## Ba3Hf2TiO9 (01-11) surface (No. 164), Ba3O3 termination above Hf2TiO6, from the bulk band edges
r²SCAN results
E_vac − E_CBM: 0.54 eV